DFT results

Compound & System & Theory & Ir–OH bond length [angstrom] & Ir–O(water) bond distance [angstrom] \\
\hline
aqueous [Ir(OH)3(H2O)3] & octahedral, singlet & B3LYP-D4/C-PCM with no outer waters & 2.012 & 2.145 \\